Computed values

Q: What does r2SCAN meta-GGA give for Li3MnAmN3 [R-3]?
A: The ab-plane effective electron mass is 1.2 mₑ and the electron effective mass along c is 8.8 mₑ.

Task: estimate the r2SCAN meta-GGA result for Ca3RhPd [Fmmm].
Answer: Rh 4d electron count per atom (filled states) 9.0, occupied Rh 4d band center relative to the Fermi level -1.82 eV, Pd 4d electron count per atom (filled states) 9.7 and occupied Pd 4d band center relative to the Fermi level -2.73 eV

Task: estimate the r2SCAN meta-GGA result for Pt3 Y1 [P6₃/mmc, No. 194].
Answer: unscreened free-carrier plasma energy ħω_p 4.11 eV, lowest of the three principal unscreened plasma energies 4.00 eV, ħω of the lowest plasmon 12.98 eV, fraction of incident sunlight absorbed by an opaque specimen 43 %, visible light transmittance of a 10 nm film 18 % and width of the hyperbolic frequency range 0.00 eV

Q: What does r²SCAN shifted to the HSE06 gap give for Li4ZrTiO6 [C2]?
A: The long-wavelength limit of the optical refractive index n∞ is 1.97, the optical dielectric constant is 3.89, the index of refraction at 589 nm is 2.01, the double refraction at long wavelengths is 0.094, the Δn at 589 nm is 0.103 and the V-number is 33.